Simulation summary

Q: What does r2SCAN, for one domain at 0 K give for PbKF3 (#161)?
A: The magnitude of the longitudinal piezoelectric coefficient d_33 along c is 14.7 pC/N.